Computed values

## rock-salt LiCl (space group Fm-3m), -1% biaxial strain in the (001) plane
r2SCAN meta-GGA results
static dielectric constant: 11.8
lab value: unstrained LiCl (NaCl type, Fm-3m): static permittivity 11.05

## NaLuS2 (space group R-3m)
DFT (PBE) results
static dielectric constant: 13.7

## Mg4SeTe3 (space group P3m1), -1% (0001) biaxial strain
DFT-LDA results
static dielectric constant: 7.8

## 4H-SiC, +1% (0001) biaxial strain
DFT (PBEsol) results
static dielectric constant: 10.7
lab value: unstrained SiC (4H, P63mc): static permittivity 9.7 (300 K)

## RuOS (space group Pmn21)
DFT (PBEsol) results
static dielectric constant: 18.8

## SiHfO4 (space group P4/nbm)
DFT (PBEsol) results
static dielectric constant: 16.3
lab value: SiHfO4 (amorphous): static permittivity 11

## CsCl (space group F-43m)
DFT (PBEsol) results
static dielectric constant: 3.7
lab value: CsCl (phase not stated): static permittivity 7.2 (single crystal, low frequency)

## Mg2ZnO3 (space group P-3m1), uniaxial strain ∥ [0001]: -1.5%, transverse dimensions constant
PBEsol+D3(BJ) results
static dielectric constant: 12.5

## Ga2AlPAs2 (space group P3m1), +1.5% (11-20) biaxial strain
r2SCAN meta-GGA results
remark: doubtful
static dielectric constant: 12.1

## cubic perovskite CsMgF3
r2SCAN meta-GGA results
static dielectric constant: 7.1

## MgHfO3 (space group P4mm)
DFT-LDA results
static dielectric constant: 33.7

## HInO2 (space group Pmn21)
DFT (PBE) results
static dielectric constant: 11.6

## zincblende ZnTe, +3% (001) biaxial strain
DFT (PBEsol) results
remark: doubtful
static dielectric constant: 11.9
lab value: unstrained ZnTe (F-43m): static permittivity 10.1 (300 K)

## B1 NaCl, +1.5% uniaxial strain parallel to [111]
DFT (PBEsol) results
static dielectric constant: 5.9
lab value: unstrained NaCl (NaCl type, Fm-3m): static permittivity 5.77

## Al6P5As (space group P3m1), +2% (0001) biaxial strain
DFT (PBEsol) results
static dielectric constant: 10.9

## YSc2InN4 (space group I-4m2), -2% uniaxial strain parallel to [110]
DFT (PBEsol) results
remark: doubtful
static dielectric constant: 64.2